With HSE06, we obtain for Si on Sb's site in Al4Sb3As (space group P-43m) (an ordered alloy) a nearest-neighbour Si–Al distance, charge state 0 of 2.46 angstrom and an off-center displacement of Si (charge state 0) of 0.04 angstrom.